Simulation summary

Q: What does PBE give for Rb5Cl4I (P4/mmm) (at 1.5 GPa)?
A: The relative change in volume ΔV/V0 is -9.780 %.

Task: estimate the PBEsol result for ZrMoS5 (No. 107) (P = 2 GPa).
Answer: relative change in volume ΔV/V0 -3.849 %

Q: What does PBEsol give for ScZnAlC2 (No. 115) (P = 3 GPa)?
A: The relative change in volume ΔV/V0 is -2.253 %.

Q: What does PBE give for Ga3Al (I4/mmm) (at 4 GPa)?
A: The relative change in volume ΔV/V0 is -5.942 %.

Q: What does PBE give for ScHf5 (No. 189) (P = 1 GPa)?
A: The relative change in volume ΔV/V0 is -0.992 %.

Task: estimate the PBEsol result for VTaC2 (No. 174) (P = 20 GPa).
Answer: relative change in volume ΔV/V0 -7.373 %

Q: What does PBEsol give for AgLiCuS2 (No. 119) (P = 2 GPa)?
A: The relative change in volume ΔV/V0 is -2.835 %.

Q: What does PBE give for Ca2HfZrS6 (R3) (at 4 GPa)?
A: The relative change in volume ΔV/V0 is -5.150 %.